Simulation summary

When gaseous SnMe3Cl (name: chlorotrimethyltin) is calculated with G0W0@ωB97X-D3(BJ)//ωB97X-D3(BJ), the binding energy of occupied level 1 (counted from the highest, with levels of like energy grouped) is 10.4 eV.

We ran G0W0@ωB97X-D3(BJ)//ωB97X-D3(BJ) on gaseous WF3Cl3 (name: trichlorotrifluorotungsten) (remark: not checked against measurements) and found that its binding energy of occupied level 1 (counted from the highest, with levels of like energy grouped) is 11.9 eV, its binding energy of occupied level 2 (counted from the highest, with levels of like energy grouped) is 12.5 eV, its binding energy of occupied level 3 (counted from the highest, with levels of like energy grouped) is 12.6 eV, its binding energy of occupied level 4 (counted from the highest, with levels of like energy grouped) is 12.9 eV, its binding energy of occupied level 5 (counted from the highest, with levels of like energy grouped) is 13.0 eV and its binding energy of occupied level 6 (counted from the highest, with levels of like energy grouped) is 14.0 eV.

When gaseous GaMeCl (name: chloro(methyl)gallium) is calculated with G0W0@ωB97X-D3(BJ)//ωB97X-D3(BJ) (remark: not checked against measurements), the binding energy of occupied level 1 (counted from the highest, with levels of like energy grouped) is 8.2 eV, the binding energy of occupied level 2 (counted from the highest, with levels of like energy grouped) is 11.0 eV, the binding energy of occupied level 3 (counted from the highest, with levels of like energy grouped) is 11.4 eV, the binding energy of occupied level 4 (counted from the highest, with levels of like energy grouped) is 11.5 eV, the binding energy of occupied level 5 (counted from the highest, with levels of like energy grouped) is 11.9 eV and the binding energy of occupied level 6 (counted from the highest, with levels of like energy grouped) is 14.1 eV.

We ran G0W0@ωB97X-D3(BJ)//ωB97X-D3(BJ) on gaseous BCl2I (name: dichloroiodoborane) and found that its binding energy of occupied level 1 (counted from the highest, with levels of like energy grouped) is 10.2 eV, its binding energy of occupied level 2 (counted from the highest, with levels of like energy grouped) is 10.5 eV, its binding energy of occupied level 3 (counted from the highest, with levels of like energy grouped) is 11.8 eV, its binding energy of occupied level 4 (counted from the highest, with levels of like energy grouped) is 12.4 eV, its binding energy of occupied level 5 (counted from the highest, with levels of like energy grouped) is 13.9 eV and its binding energy of occupied level 6 (counted from the highest, with levels of like energy grouped) is 14.5 eV.

We ran G0W0@ωB97X-D3(BJ)//ωB97X-D3(BJ) on gaseous AlH3(OMe2) (name: (dimethyl ether)trihydridoaluminium) and found that its binding energy of occupied level 1 (counted from the highest, with levels of like energy grouped) is 10.3 eV.

When gaseous ZnH(SiMe3) (name: hydrido(trimethylsilyl)zinc) is calculated with G0W0@ωB97X-D3(BJ)//ωB97X-D3(BJ), the binding energy of occupied level 1 (counted from the highest, with levels of like energy grouped) is 8.7 eV.

When gaseous MnI(CO)3 (name: tricarbonyliodomanganese) is calculated with G0W0@ωB97X-D3(BJ)//ωB97X-D3(BJ) (remark: not checked against measurements; a ground state's spin is unsure), the binding energy of occupied level 1 (counted from the highest, with levels of like energy grouped) is 9.2 eV, the binding energy of occupied level 2 (counted from the highest, with levels of like energy grouped) is 9.3 eV, the binding energy of occupied level 3 (counted from the highest, with levels of like energy grouped) is 9.8 eV, the binding energy of occupied level 4 (counted from the highest, with levels of like energy grouped) is 10.9 eV, the binding energy of occupied level 5 (counted from the highest, with levels of like energy grouped) is 15.2 eV and the binding energy of occupied level 6 (counted from the highest, with levels of like energy grouped) is 16.4 eV.

When gaseous In(OAc)2 (name: bis(acetato)indium) is calculated with G0W0@ωB97X-D3(BJ)//ωB97X-D3(BJ) (remark: not checked against measurements), the binding energy of occupied level 1 (counted from the highest, with levels of like energy grouped) is 8.4 eV, the binding energy of occupied level 2 (counted from the highest, with levels of like energy grouped) is 10.6 eV, the binding energy of occupied level 3 (counted from the highest, with levels of like energy grouped) is 11.0 eV, the binding energy of occupied level 4 (counted from the highest, with levels of like energy grouped) is 11.3 eV, the binding energy of occupied level 5 (counted from the highest, with levels of like energy grouped) is 11.6 eV and the binding energy of occupied level 6 (counted from the highest, with levels of like energy grouped) is 13.0 eV.